Simulation summary

According to LAK on r2SCAN geometries, a Ga atom (bonded to 4 O; 2.91 Å from the defect) at an O vacancy holding two H (charge 0; as two H on metals; the missing O was bonded to 2 In and 1 Ga; nearest metals Ga at 1.9 Å, In at 2.0 Å, In at 2.5 Å, Zn at 3.1 Å and Ga at 3.4 Å) in amorphous InGaZnO4 (cooled at 3 K/ps) (remark: such values missed their lab check; a learned potential made the glass; the sign means little, as η is near 1) has a gallium-71 quadrupolar coupling C_Q of 24.0 MHz.